transition-state theory on optB88-vdW//r²SCAN+rVV10 gives the reaction O-H* + AlMe2(OiPr) → O-AlMe2* + iPrOH (AlMe2(OiPr) = isopropoxodimethylaluminium) at a full inhibitor layer of (dimethylamino)trimethylsilane (bound by SiMe3(NMe2) + H* → SiC3H9* + C2H7N; 2.8 per nm²) on amorphous SiO2 with 4.1 OH per 100 Å² of surface (1.45 nm² periodic slab, gas held at 10 Pa) (remark: not checked against measurements; one patch of a glass that a learned potential made; the slab has a lower form; with estimated vibrations) a Arrhenius activation energy of the reaction from the adsorbed state (250 °C) of 0.73 eV, a log10 of the rate constant of the reaction from the adsorbed state in s⁻¹ (250 °C) of 2.0, a log10 of the reverse rate constant in s⁻¹ (250 °C) of 5.4 and a log10 of the reaction probability per collision (250 °C) of -8.9.